Calculated properties

| formula | case | method | remark | result |
|---|---|---|---|---|
| 4H-SiC | defect pair of a gallium-on-silicon substitution and a carbon vacancy (Ga(Si)–V(C)), 4H polytype, charge 0, spin 1/2, on the hexagonal site of Si and the quasi-cubic site of C, about Cs symmetry, nucleus: Si with 3 C at 1.87 to 1.89 Å, with the most spin | HSE06 | - | net spin on the atom (in its Voronoi cell) 0.384 electrons; net s spin on the atom (in its PAW sphere) 0.045 electrons; net p spin on the atom (in its PAW sphere) 0.142 electrons; net d spin on the atom (in its PAW sphere) 0.004 electrons |
| amorphous SiO2 with 1.4 free OH per nm² | ligand transfer O* + SOF2 → O-SOF* + F*, which hands F to a top Si atom (originally bonded to 4 O), simulation cell with a 1.45 nm² cross-section parallel to the surface | transition-state theory on r2SCAN+rVV10 | not checked against measurements; one patch of a glass that a learned potential made; the site is in a strained three-membered ring; the surface is metastable, as it has a lower form | log10 of the rate of crossing the barrier in s⁻¹ (from the gas at 1 Torr, per free site, 150 °C) -9.5; log10 of the rate of crossing the barrier in s⁻¹ (from the gas at 1 Torr, per free site, 250 °C) -7.6; log10 of the rate of crossing the barrier in s⁻¹ (from the gas at 1 Torr, per free site, 350 °C) -6.2; log10 of the rate constant of crossing the barrier in s⁻¹ (from the adsorbed state, 150 °C) -3.3; log10 of the rate constant of crossing the barrier in s⁻¹ (from the adsorbed state, 250 °C) -0.4; log10 of the rate constant of crossing the barrier in s⁻¹ (from the adsorbed state, 350 °C) 1.5 |